Computed values

| Compound | System | Functional | Remark | Result |
|---|---|---|---|---|
| the aqueous cleavage of the Si-O bond of Si(OH)2F-OSi(OH)3 (a cluster model of SiO2) by HF2⁻ | 3 further explicit waters, etchant at 1 mol/L, associative path | ωB97M-V/C-PCM//B3LYP-D4 | this method missed its lab check | Gibbs energy barrier at 25 °C (largest rise from the reactants or any minimum reached first) 39.6 kJ/mol; log10 of the Eyring rate per bond in s⁻¹ (25 °C, 1 mol/L of etchant) 5.9 |
| Si–Br bond rupture by F⁻(aq) in the post-halogen-etch silicon model cluster Si(SiH3)3–Br | 6 further explicit waters, etchant at 1 mol/L, associative path | ωB97M-V/C-PCM//B3LYP-D4 | this method missed its lab check; rough, as its top isn't a saddle | Gibbs energy barrier at 25 °C (largest rise from the reactants or any minimum reached first) 32.2 kJ/mol; log10 of the Eyring rate per bond in s⁻¹ (25 °C, 1 mol/L of etchant) 7.1 |
| the aqueous cleavage of the In-O bond of In(OH)2(H2O)-OIn(OH)2(H2O) (a cluster model of In2O3) by HF with H3O⁺ | 3 further explicit waters, etchant at 1 mol/L, its parts already together, a path on which the metal first binds the new group | LC-ωPBE-D3(BJ)/SMD//B3LYP-D4 | this method missed its lab check; a structure keeps a stray imaginary mode; the metal has fewer neighbors than in many solids, so may react far more easily than its film; the metal may hold too few waters; ωB97M-V's barriers on metals are below measured ones; forms with a further bridge, which can be much lower, were left out | Gibbs energy barrier at 25 °C (largest rise from the reactants or any minimum reached first) 43.6 kJ/mol; log10 of the Eyring rate per bond in s⁻¹ (25 °C, 1 mol/L of preassociated etchant) 5.2 |
| Sn–O bond cleavage in Sn(OH)-OSnOH (a cluster model of SnO) by H3PO4 in aqueous solution | 3 further explicit waters, etchant at 1 mol/L, a path on which the metal first binds the new group | r2SCAN-D4/SMD//B3LYP-D4 | this method missed its lab check; rough, as its top isn't a saddle; the metal has fewer neighbors than in many solids, so may react far more easily than its film; the metal may hold too few waters; ωB97M-V's barriers on metals are below measured ones; forms with a further bridge, which can be much lower, were left out | Gibbs energy barrier at 25 °C (largest rise from the reactants or any minimum reached first) 22.3 kJ/mol; log10 of the Eyring rate per bond in s⁻¹ (25 °C, 1 mol/L of etchant) 8.9 |